Calculated properties

We ran DFT (r2SCAN) on HfZn₈ in I4/mmm and found that its E_form is -0.08 eV atom⁻¹.
We ran DFT (r2SCAN) on Sc2Rh3Au3 in Pmmm and found that its E_form is -0.71 eV atom⁻¹.
When MnPd6Au3 in Pbam is calculated with DFT (r2SCAN), the E_form is -0.17 eV atom⁻¹.
We ran DFT (r2SCAN) on Sr₃(PO₄)₂ in Cmce and found that its E_form is -3.11 eV atom⁻¹. As measured, Sr3(PO4)2 (R-3m) has a formation enthalpy of -980 kcal/mol, or -3.27 eV/atom (298 K).
We ran DFT (r2SCAN) on Yb₄Ru₇Sb₆ in Im-3m and found that its E_form is -0.57 eV atom⁻¹.
When Fe12Cu2Al37 in Cm is calculated with DFT (r2SCAN), the E_form is -0.23 eV atom⁻¹.
When LiHI₃ in P-1 is calculated with r²SCAN+rVV10, the E_form is -0.52 eV atom⁻¹.
When PbCuO2Cl in Cmcm is calculated with r²SCAN+U, the E_form is -1.01 eV atom⁻¹.
We ran r²SCAN+U on Rb₃Ca₂PuO₆ in C2/m and found that its E_form is -2.64 eV atom⁻¹.
We ran DFT (r2SCAN) on InGa2 in P63/mmc and found that its E_form is 0.12 eV atom⁻¹.
We ran DFT (r2SCAN) on Y₃Mg₂RhIr₂Zn in Amm2 and found that its E_form is -0.71 eV atom⁻¹.
We ran DFT (r2SCAN) on Mg2Pt5Sn in Pbam and found that its E_form is -0.75 eV atom⁻¹.
We ran DFT (r2SCAN) on AgInMoO5 in C2/c and found that its E_form is -1.60 eV atom⁻¹.
When CsAg2Cl3 in Immm is calculated with r²SCAN+rVV10, the E_form is -1.23 eV atom⁻¹.
We ran DFT (r2SCAN) on La₅Ge₂Te in I4/mcm and found that its E_form is -0.99 eV atom⁻¹.
We ran DFT (r2SCAN) on CuHfTiS₄ in Imma and found that its E_form is -1.45 eV atom⁻¹.